Computed values

a mean-field microkinetic model on optB88-vdW//rev-vdW-DF2 (worse than guessing on published processes) gives thermal Ir ALD on Ir(111) with CpIr(butadiene) as the precursor and CH3CH2OH as the co-reactant (doses: 10 Pa for 2 s then 100 Pa for 10 s, with 5 s purges) (remark: this model missed its lab check; the model has no sink for the precursor's carbon, so any that stays limits growth; no growth of Ir, with solid C favoured; that may be false, as this functional puts deposition too far uphill) a net Ir deposition per ALD cycle at 100 °C of 0.00 atoms/nm², a net Ir deposition per ALD cycle at 200 °C of 0.00 atoms/nm², a net Ir deposition per ALD cycle at 300 °C of 0.00 atoms/nm² and a net Ir deposition per ALD cycle at 400 °C of 0.00 atoms/nm².